First-principles data

SrAg2PbS4 in I-42m by GGA-PBEsol => lowest optical phonon frequency at Γ (imaginary shown as negative) 53.15 1/cm